{"formula": "Si-site Sn at the coincidence heterointerface of CoSi₂(111) (Si termination) with Ru(0001)", "case": "substituting on the most compressed Si site, one solute atom per 0.86 nm², matched at 7:13 surface cells, rotated by 5.2°, Ru strained by 2% and 2%", "xc": "r2SCAN", "remark": "not checked against measurements; an idealized interface, with no sites tried inside the Ru", "segregation energy relative to a substitutional site in bulk CoSi₂ (negative = favorable segregation) [eV]": 0.48}
{"formula": "Ru_Co substitutional defect at the Σ5 (310)[001] symmetric tilt GB in CoSi₂ (fluorite)", "case": "substituting for Co 1.8 Å from the boundary plane, one solute atom per 0.89 nm²", "xc": "r2SCAN", "remark": "not checked against measurements", "segregation energy relative to a substitutional site in bulk CoSi₂ (negative = favorable segregation) [eV]": -0.85}